| Formula | Case | Method | Remark | Thermochemical threshold Eth(0 K) [eV] |
|---|---|---|---|---|
| gas-phase EI fragmentation RhHCl2 + e⁻ → [RhCl2]⁺ + H + 2e⁻ | - | B2GP-PLYP-D3(BJ)//ωB97X-D3(BJ) | not checked against measurements; a ground state's spin is unsure | 12.23 |
| dissociative electron capture by YI to give Y + I⁻ in the gas phase | - | PBE0-D3(BJ)//ωB97X-D3(BJ) | not checked against measurements; an atom's spin-orbit lowering may be too small | 0.63 |
| the gas-phase dissociative electron attachment e⁻ + ZnBrI → ZnI + Br⁻ | - | r²SCAN-D4//ωB97X-D3(BJ) | not checked against measurements | 0.47 |
| the gas-phase ion-pair formation e⁻ + FeBr(CO)4 → Fe(CO)4⁺ + Br⁻ + e⁻ | - | r²SCAN-D4//ωB97X-D3(BJ) | not checked against measurements; a ground state's spin is unsure | 7.08 |
| the gas-phase dissociative ionization e⁻ + InF3(NHMe2) → InF3⁺ + HNMe2 + 2 e⁻ | - | r²SCAN-D4//ωB97X-D3(BJ) | not checked against measurements | 14.23 |
| the gas-phase ion-pair formation e⁻ + IrCp(thf) → IrCp⁻ + THF⁺ + e⁻ | thf: tetrahydrofuran | PBE0-D3(BJ)//ωB97X-D3(BJ) | not checked against measurements; a ground state's spin is unsure | 9.13 |
| gas-phase EI fragmentation PHCl + e⁻ → [PCl]⁺ + H + 2e⁻ | - | ωB97M-V//ωB97X-D3(BJ) | not checked against measurements | 12.11 |
| process e⁻ + RhH(PF3)4 → RhH(PF3)3 + PF3⁻ (dissociative attachment, gas phase) | - | B2GP-PLYP-D3(BJ)//ωB97X-D3(BJ) | not checked against measurements | 1.88 |